## CuAl2-type Ta2Ni (I4/mcm, #140), lattice fixed to that of Ta2Si
DFT (PBEsol) results
mean nearest-neighbor separation: 2.593 Å
mean Ni-site bond distance (CN = 10): 2.607 Å

## ScPd2Sn (Fm-3m, #225), lattice fixed to that of YPd2Sn
DFT (PBEsol) results
mean nearest-neighbor separation: 2.898 Å
mean Sc-site bond distance (CN = 8): 2.898 Å

## ordered Ga0.25Al0.75N (I-42m, #121), -4.5% biaxial strain parallel to (100), zero out-of-plane strain
DFT (PBEsol) results
mean nearest-neighbor separation: 1.843 Å
shortest N–neighbor distance in the first coordination shell: 1.834 Å
maximum distance from N to its first-shell neighbors: 1.896 Å

## NaNCO (R3m, #160), +2.4% biaxial strain parallel to (0001), zero out-of-plane strain
r2SCAN meta-GGA results
mean nearest-neighbor separation: 1.513 Å
shortest N–neighbor distance in the first coordination shell: 1.188 Å
maximum distance from N to its first-shell neighbors: 1.188 Å

## CuAu-ordered InGaP2 (P-4m2), +3% biaxial strain in the (001) plane, other dimensions held
DFT (PBEsol) results
mean nearest-neighbor separation: 2.466 Å
shortest Ga–neighbor distance in the first coordination shell: 2.433 Å
maximum distance from Ga to its first-shell neighbors: 2.433 Å

## CdGeP2 (I-42d, #122), lattice fixed to that of ZnGeP2
DFT (PBEsol) results
mean nearest-neighbor separation: 2.298 Å
mean Cd-site bond distance (CN = 4): 2.432 Å

## CoSi (P213, #198), lattice fixed to that of TcSi
DFT (PBEsol) results
mean nearest-neighbor separation: 2.307 Å
mean Co-site bond distance (CN = 13): 2.712 Å

## GaBNP (P3m1, #156), lattice fixed to that of InBNP
DFT (PBEsol) results
mean nearest-neighbor separation: 1.845 Å
mean Ga-site bond distance (CN = 3): 2.061 Å

## VZr2CN2 (P3m1, #156), lattice fixed to that of HfZr2CN2
DFT (PBEsol) results
mean nearest-neighbor separation: 2.241 Å
mean V-site bond distance (CN = 6): 2.229 Å

## TaP (P-6m2), on the lattice of MoP
DFT (PBEsol) results
mean nearest-neighbor separation: 2.438 Å
mean Ta-site bond distance (CN = 6): 2.438 Å

## InAl2NAs2 (I-4m2, #119), +2% biaxial strain parallel to (001), zero out-of-plane strain
r2SCAN meta-GGA results
mean nearest-neighbor separation: 2.290 Å
shortest In–neighbor distance in the first coordination shell: 2.587 Å
maximum distance from In to its first-shell neighbors: 2.587 Å

## WGeSi (Fdd2, #43), lattice fixed to that of TiGeSi
r2SCAN meta-GGA results
mean nearest-neighbor separation: 2.565 Å
mean W-site bond distance (CN = 10): 2.730 Å